gas-phase dissociation IrCp(vtms)⁺ → Ir(vtms) + Cp⁺, vtms: vinyltrimethylsilane; ωB97M-V//ωB97X-D3(BJ) (remark: not checked against measurements); ΔE_diss(0 K): 6.30 eV